| formula | system | functional | remark | result |
|---|---|---|---|---|
| hcp Ru(0001) / 1 atomic plane of hcp Ti(0001) / hcp Ru(0001) junction | films in order from the bottom, supercell of 16/13/16 surface cells, strained ≤ 1.5% to match, close-packed rows of each film at 14° then 14° to those of the film below | r²SCAN | an idealized interface | interlayer spacing (between the lower Ru and the Ti) 2.14 Å; shortest Ru-Ti distance (between the lower Ru and the Ti) 2.37 Å |
| the fcc Ir(111) / Pd3Si-terminated Fe2P-type Pd2Si(0001) junction | listed from the bottom up, matched at 16:3 surface cells, strained by up to 1.5%, each crystal's close-packed rows turned from the last one's by 21° | r²SCAN | an idealized interface | interlayer spacing (between the lower Ir and the upper Pd2Si) 2.22 Å; shortest Ir-Si distance (between the lower Ir and the upper Pd2Si) 2.27 Å; shortest Ir-Pd distance (between the lower Ir and the upper Pd2Si) 2.65 Å |
| Si-terminated fluorite CoSi2(111) / 7 atomic planes of N-terminated rock-salt TaN(111) / Si-terminated fluorite CoSi2(111) junction | stack listed bottom to top, 9:13:9 surface unit cells, maximum strain 0.4%, twist between close-packed rows of successive crystals 14° then 14°, leads aligned | r²SCAN | an idealized interface | interlayer spacing (between the TaN and the upper CoSi2) 1.58 Å; shortest N-Si distance (between the TaN and the upper CoSi2) 1.77 Å; shortest N-Co distance (between the TaN and the upper CoSi2) 2.08 Å; shortest Ta-Si distance (between the TaN and the upper CoSi2) 2.78 Å; shortest Ta-Co distance (between the TaN and the upper CoSi2) 2.55 Å |
| NiAl(110)/TaN(111)/NiAl(110) sandwich with CsCl-type NiAl and 3 atomic planes of Ta-terminated rock-salt TaN | films in order from the bottom, supercell of 8/11/8 surface cells, strained ≤ 2.4% to match, close-packed rows of each film at 8° then 8° to those of the film below | r²SCAN | an idealized interface | interlayer spacing (between the TaN and the upper NiAl) 2.28 Å; shortest N-Al distance (between the TaN and the upper NiAl) 3.55 Å; shortest N-Ni distance (between the TaN and the upper NiAl) 3.48 Å; shortest Ta-Al distance (between the TaN and the upper NiAl) 2.65 Å; shortest Ta-Ni distance (between the TaN and the upper NiAl) 2.45 Å |
| C54 TiSi2(001) / 4 atomic planes of W2N (fcc metal with ordered N in half of its octahedral holes)(001) / C54 TiSi2(001) junction | layer sequence from the bottom, lattice-matched with 7:8:7 surface cells, maximum strain of 2.5%, close-packed rows rotated 14° and 14°, each relative to the crystal below, lattice parameters a < b < c | r²SCAN | an idealized interface; a layer is distorted or partly rebuilt | interlayer spacing (between the W2N and the upper TiSi2) 2.26 Å; shortest N-Si distance (between the W2N and the upper TiSi2) 2.77 Å; shortest N-Ti distance (between the W2N and the upper TiSi2) 2.22 Å; shortest W-Si distance (between the W2N and the upper TiSi2) 2.42 Å; shortest W-Ti distance (between the W2N and the upper TiSi2) 2.61 Å |
| hcp Ru(0001) – CsCl-type RuSi(110) heterointerface | listed bottom to top, 15:8 surface-cell match, strain ≤ 0.8%, close-packed rows parallel | r²SCAN | an idealized interface | interlayer spacing (between the lower Ru and the upper RuSi) 2.20 Å; shortest Ru-Si distance (between the lower Ru and the upper RuSi) 2.44 Å; shortest Ru-Ru distance (between the lower Ru and the upper RuSi) 2.65 Å |
| hcp Ru(0001) / 11 atomic planes of Ta-terminated WC-type TaN(0001) / hcp Ru(0001) junction | films in order from the bottom, supercell of 16/13/16 surface cells, strained ≤ 1.4% to match, close-packed rows of each film at 14° then 14° to those of the film below | r²SCAN | an idealized interface | interlayer spacing (between the lower Ru and the TaN) 2.30 Å; shortest Ru-N distance (between the lower Ru and the TaN) 3.76 Å; shortest Ru-Ta distance (between the lower Ru and the TaN) 2.50 Å |
| fcc Ir(111)/bcc W(110)/fcc Ir(111) sandwich with 4 atomic layers of W | stack listed bottom to top, 15:14:15 surface unit cells, maximum strain 1.8%, twist between close-packed rows of successive crystals 11° then 11°, leads aligned | r²SCAN | an idealized interface | interlayer spacing (between the W and the upper Ir) 2.29 Å; shortest W-Ir distance (between the W and the upper Ir) 2.48 Å |